Computed values

1. Si<sub>3</sub>GeN<sub>4</sub>O<sub>2</sub> in P1: GGA-PBEsol average nearest-neighbor distance around Ge (CN = 4) 1.812 Å
2. GeSi<sub>2</sub>N<sub>4</sub> in Pm: GGA-PBEsol average nearest-neighbor distance around Ge (CN = 4) 1.824 Å
3. LiGeTaO5 in C2/c: GGA-PBEsol average nearest-neighbor distance around Ge (CN = 4) 1.755 Å
4. GeCSi<sub>6</sub> in Pm: GGA-PBE average nearest-neighbor distance around Ge (CN = 4) 2.314 Å, average nearest-neighbor distance around C (CN = 4) 2.053 Å
5. SnGeSi<sub>2</sub>O<sub>8</sub> in C2: GGA-PBE average nearest-neighbor distance around Ge (CN = 4) 1.757 Å, average nearest-neighbor distance around Sn (CN = 4) 1.956 Å
6. Si4GeCSn2 in Cm: r2SCAN meta-GGA average nearest-neighbor distance around Ge (CN = 4) 2.456 Å, average nearest-neighbor distance around C (CN = 4) 2.147 Å
7. Mg3ZnSiGeO8 in P3m1: GGA-PBEsol (remark: doubtful) average nearest-neighbor distance around Ge (CN = 4) 1.776 Å
8. Si2GeSn in Cm: r2SCAN meta-GGA average nearest-neighbor distance around Ge (CN = 4) 2.483 Å